We ran PBE+D3 on lithium silver gallium telluride (LiAgGa2Te4) (space group I-4) and found that its formation energy is -0.46 eV per atom.

When Hf3SiO8 (space group Cmmm) is calculated with PBEsol, the formation energy is -3.31 eV per atom.

When a two-dimensional structure of vanadium selenide (VSe2) (space group P-3m1) (thickness 1 layer) is calculated with PBE+D3(BJ), the formation energy is -0.57 eV per atom.

When a two-dimensional structure of Mo2S3Te (space group Cm) (thickness 1 layer) is calculated with rev-vdW-DF2 (remark: doubtful: it includes the strain energy of another functional's geometry), the formation energy is -0.75 eV per atom.

We ran r2SCAN+rVV10 on hafnium tin oxide (HfSnO4) (space group Pmmm) (remark: doubtful: it includes the strain energy of another functional's geometry) and found that its formation energy is -2.96 eV per atom.

When hafnium molybdenum nitride (HfMoN2) (space group P-6m2) is calculated with r2SCAN, the formation energy is -1.10 eV per atom.

We ran SevenNet-l3i5 (machine-learned potential) on SnGe3SeSTe2 (space group Pm) and found that its formation energy is -0.20 eV per atom.

When Zn12SeSTe10 (space group P1) is calculated with r2SCAN, the formation energy is -0.61 eV per atom.

We ran r2SCAN on In2Ga4P5As (space group Pm) (remark: doubtful: it includes the strain energy of another functional's geometry) and found that its formation energy is -0.43 eV per atom.

We ran PET-MAD-S 1.6 (machine-learned potential) on hafnium tin carbide (HfSn5C6) (space group P31m) and found that its formation energy is 0.55 eV per atom.

We ran PET-OMat-S (machine-learned potential) on Pb3Sn2Se4S (space group Cm) and found that its formation energy is -0.51 eV per atom.

We ran PBEsol on Si5Ge11 (space group Pm) and found that its formation energy is 0.02 eV per atom.

When molybdenum rhenium sulfide (Mo4ReS10) (space group Cm) is calculated with MACE-MPA-0 (machine-learned potential) (remark: doubtful: it includes the strain energy of another functional's geometry), the formation energy is -0.74 eV per atom.

When intermetallic Fe3Ni2 (space group C2/m) is calculated with PBEsol, the formation energy is 0.03 eV per atom.

We ran PET-OMat-S (machine-learned potential) on a sheet of 3R-MoTe2 (space group R3m) (1 layer) (remark: doubtful: it includes the strain energy of another functional's geometry) and found that its formation energy is -0.28 eV per atom.

We ran MACE-MPA-0+D3(BJ) (machine-learned potential) on BaScAlB2O7 (space group R3) and found that its formation energy is -3.06 eV per atom.